| crystal | space group | theory | result | lab value |
|---|---|---|---|---|
| FrNaBr2 | P4/nmm | r2SCAN+rVV10 | m*_DOS (electrons) 0.33 m_e; N_C (300 K) 4.8e+18 per cm³; E_CB2 − E_CB1 1.14 eV; effective hole mass 1.7 m_e; effective hole mass for density of states calculations 10 m_e; effective density of states at the valence band edge at 300 K 8e+20 per cm³ | - |
| K2Mg(SeO4)2·6H2O | P21/c | DFT (r2SCAN) | m*_DOS (electrons) 0.63 m_e; N_C (300 K) 1.3e+19 per cm³; E_CB2 − E_CB1 0.55 eV; effective hole mass for density of states calculations 39 m_e; effective density of states at the valence band edge at 300 K 6.2e+21 per cm³; splitting of the top two valence bands 0.00 eV | - |
| CaSnTe2 | P4/mmm | r2SCAN+rVV10 | m*_DOS (electrons) 0.44 m_e; N_C (300 K) 7.4e+18 per cm³; E_CB2 − E_CB1 0.00 eV; effective hole mass 0.058 m_e; effective hole mass for density of states calculations 0.087 m_e; effective density of states at the valence band edge at 300 K 6.4e+17 per cm³ | - |
| Cs2PbBr3Cl | Immm, no. 71 | r2SCAN+rVV10 | m*_DOS (electrons) 1.1 m_e; N_C (300 K) 2.8e+19 per cm³; E_CB2 − E_CB1 0.16 eV; effective hole mass 0.34 m_e; effective hole mass for density of states calculations 1.0 m_e; effective density of states at the valence band edge at 300 K 2.6e+19 per cm³ | - |
| BaPa2S6 | P-31m, no. 162 | r2SCAN+rVV10 | m*_DOS (electrons) 6.4 m_e; N_C (300 K) 4.1e+20 per cm³; E_CB2 − E_CB1 0.00 eV; effective hole mass 0.92 m_e; effective hole mass for density of states calculations 0.90 m_e; effective density of states at the valence band edge at 300 K 2.1e+19 per cm³ | - |
| ZrHTeI | R3m | r2SCAN+rVV10 | m*_DOS (electrons) 3.0 m_e; N_C (300 K) 1.3e+20 per cm³; E_CB2 − E_CB1 0.57 eV; effective hole mass 0.67 m_e; effective hole mass for density of states calculations 2.6 m_e; effective density of states at the valence band edge at 300 K 1.1e+20 per cm³ | - |
| Na2TlInS4 | P2/m | DFT (r2SCAN) | m*_DOS (electrons) 0.41 m_e; N_C (300 K) 6.7e+18 per cm³; E_CB2 − E_CB1 1.16 eV; effective hole mass 1.4 m_e; effective hole mass for density of states calculations 6.5 m_e; effective density of states at the valence band edge at 300 K 4.2e+20 per cm³ | - |
| LaO(NO3) | Pmmn | DFT (r2SCAN) | m*_DOS (electrons) 7.3 m_e; N_C (300 K) 5e+20 per cm³; E_CB2 − E_CB1 0.64 eV; effective hole mass 2.2 m_e; effective hole mass for density of states calculations 3.7 m_e; effective density of states at the valence band edge at 300 K 1.8e+20 per cm³ | - |
| Ag2MnF5 | C2/c | r2SCAN+U | m*_DOS (electrons) 14 m_e; N_C (300 K) 1.3e+21 per cm³; separation between the lowest conduction band and the next one of the same spin 0.85 eV; effective hole mass 9.7 m_e; effective hole mass for density of states calculations 11 m_e; effective density of states at the valence band edge at 300 K 8.9e+20 per cm³ | - |
| BaSrLaBiO6 | P-1, no. 2 | DFT (r2SCAN) | m*_DOS (electrons) 0.66 m_e; N_C (300 K) 1.3e+19 per cm³; E_CB2 − E_CB1 0.06 eV; effective hole mass 4.4 m_e; effective hole mass for density of states calculations 6.2 m_e; effective density of states at the valence band edge at 300 K 3.8e+20 per cm³ | - |
| ST12 Ge | - | DFT (r2SCAN) | m*_DOS (electrons) 0.28 m_e; N_C (300 K) 3.7e+18 per cm³; E_CB2 − E_CB1 0.31 eV; effective hole mass 0.30 m_e; effective hole mass for density of states calculations 1.8 m_e; effective density of states at the valence band edge at 300 K 6.1e+19 per cm³ | Ge (Fd-3m): hole mass = 0.28 m_e (298 K) |
| BaCe(AsO4)2 | P-3, no. 147 | DFT (r2SCAN) | m*_DOS (electrons) 49 m_e; N_C (300 K) 8.7e+21 per cm³; E_CB2 − E_CB1 0.16 eV; effective hole mass 4.7 m_e; effective hole mass for density of states calculations 8.8 m_e; effective density of states at the valence band edge at 300 K 6.6e+20 per cm³ | - |
| LiSnSbS4 | Imma, no. 74 | DFT (r2SCAN) | m*_DOS (electrons) 0.51 m_e; N_C (300 K) 9.1e+18 per cm³; E_CB2 − E_CB1 0.10 eV; effective hole mass 1.1 m_e; effective hole mass for density of states calculations 1.5 m_e; effective density of states at the valence band edge at 300 K 4.8e+19 per cm³ | - |
| Na2Mo2O5(SeO3)2 | C2/c, no. 15 | DFT (r2SCAN) | m*_DOS (electrons) 14 m_e; N_C (300 K) 1.3e+21 per cm³; E_CB2 − E_CB1 0.00 eV; effective hole mass 3.1 m_e; effective hole mass for density of states calculations 5.0 m_e; effective density of states at the valence band edge at 300 K 2.8e+20 per cm³ | - |
| TlPdPaSe3 | Cmcm, no. 63 | r2SCAN+rVV10 | m*_DOS (electrons) 18 m_e; N_C (300 K) 1.9e+21 per cm³; E_CB2 − E_CB1 0.00 eV; effective hole mass 2.5 m_e; effective hole mass for density of states calculations 3.1 m_e; effective density of states at the valence band edge at 300 K 1.3e+20 per cm³ | - |
| Ra4NiRe2O12 | R-3m, no. 166 | r2SCAN+U | m*_DOS (electrons) 5.3 m_e; N_C (300 K) 3.1e+20 per cm³; separation between the lowest conduction band and the next one of the same spin 0.05 eV; exchange splitting between the conduction band minima of the two spin channels 0.01 eV; effective hole mass 3.3 m_e; effective hole mass for density of states calculations 8.9 m_e | - |